formula; space group; system; functional; remark; result
Ti2NiZn5; I4/mmm; -; r2SCAN+rVV10; -; density of states within about 0.4 eV of the Fermi level 0.622 states/eV per atom
TiNi7; P-6m2; neutral Ni vacancy (site 2 of 3), 24-atom cell; r2SCAN meta-GGA; -; "density of states within about 0.4 eV of the Fermi level 1.074 states/eV per atom; spin polarisation near the Fermi level -54.77 %; largest spin moment on one atom 0.724 μB"
ZrNbN2; P63mc; Hf substituting for Zr, 25% Hf; HSE06 hybrid DFT; -; density of states within about 0.4 eV of the Fermi level 0.309 states/eV per atom
MgZrAl; P-62m; Cd substituting for Al (next to 2 Al, 3 Mg and 6 Zr), 1 in 9; r2SCAN+rVV10; -; density of states within about 0.4 eV of the Fermi level 0.533 states/eV per atom
La₃InO; No. 166; germanium substitutional on indium, 1/7 substitution; DFT (PBEsol); -; density of states within about 0.4 eV of the Fermi level 0.731 states/eV per atom
ScPd₂In₇; No. 139; neutral indium vacancy defect (4-fold site), supercell size: 30 atoms; HSE06 hybrid DFT; -; density of states within about 0.4 eV of the Fermi level 0.327 states/eV per atom
Nb₄NiInC₂; No. 187; platinum substitutional on nickel, 1/4 substitution; DFT (PBEsol); -; density of states within about 0.4 eV of the Fermi level 0.494 states/eV per atom
TiVO₄; No. 109; arsenic substitutional on oxygen (next to 1 Ti and 2 V), 1/24 substitution; DFT (PBEsol); doubtful: the cell isn't fully relaxed; "density of states within about 0.4 eV of the Fermi level 0.375 states/eV per atom; spin polarisation near the Fermi level 73.33 %; net spin moment of the cell 9 μB; largest spin moment on one atom 1.243 μB"